{"formula": "Ti2Co3Al", "sg": "#123", "xc": "PBEsol", "orbital contribution to the magnetic moment of the most magnetic element [μB]": 0.021, "Hill-averaged Poisson ratio": 0.312, "longitudinal wave speed cL in a polycrystal [km s⁻¹]": 6.473, "shear sound speed (polycrystalline) [km s⁻¹]": 3.383, "θD from elastic constants [K]": 488.5}
{"formula": "CoRuAl", "sg": "#107", "xc": "BEEF-vdW", "orbital contribution to the magnetic moment of the most magnetic element [μB]": 0.042}
{"formula": "MnCo3Fe2Ni2", "sg": "#115", "xc": "r2SCAN", "remark": "not the ground state; doubtful", "orbital contribution to the magnetic moment of the most magnetic element [μB]": 0.054}
{"formula": "FeNi2Ga", "sg": "#123", "xc": "r2SCAN", "remark": "doubtful", "orbital contribution to the magnetic moment of the most magnetic element [μB]": 0.045}
{"formula": "CrCu2ZnN", "sg": "#123", "case": "ε_biax = -3% in the (001) plane", "xc": "r2SCAN", "remark": "doubtful", "orbital contribution to the magnetic moment of the most magnetic element [μB]": -0.013, "energy difference ΔE with respect to the unstrained lattice [meV/atom]": 18.89, "mean in-plane stress (negative in compression) [GPa]": -9.366}
{"formula": "CrVZrN3", "sg": "P3m1", "case": "+0.75% biaxial strain in the (0001) plane", "xc": "r2SCAN", "remark": "doubtful", "orbital contribution to the magnetic moment of the most magnetic element [μB]": -0.021, "energy difference ΔE with respect to the unstrained lattice [meV/atom]": 1.871, "mean in-plane stress (negative in compression) [GPa]": 3.632}
{"formula": "Ru4IrCoSi2", "sg": "#115", "xc": "r2SCAN", "remark": "doubtful", "orbital contribution to the magnetic moment of the most magnetic element [μB]": 0.067}
{"formula": "BaCo2Si", "sg": "P63/mmc", "xc": "r2SCAN", "remark": "doubtful", "orbital contribution to the magnetic moment of the most magnetic element [μB]": 0.056}